Computed values

Calculations on Sr2AgIn6 in C2/m with r2SCAN meta-GGA yield a formation energy from the elements of -0.38 eV per atom.
Calculations on Zn4Ga5Al2 in No. 71 with r2SCAN meta-GGA yield a width of the photon-energy range with hyperbolic dispersion of 0.00 eV and an average interband contribution to Im(ε) in the 800–2500 nm range of 108.
Calculations on Na3AlS3 in No. 14 with r2SCAN meta-GGA yield a Vzz(Al) of 1.66 ×10²¹ V/m², a η of the EFG at Al of 0.52, an absolute value of the nuclear quadrupole coupling constant of aluminum of 5.87 MHz and an Al NQR frequency ν_NQR (highest line) of 1.68 MHz.
With r2SCAN meta-GGA, we obtain for Ba2Sn3 in Cmce an elastic stiffness C44 of 20.7 GPa, an elastic stiffness C55 of 16.9 GPa and an elastic stiffness C66 of 22.7 GPa.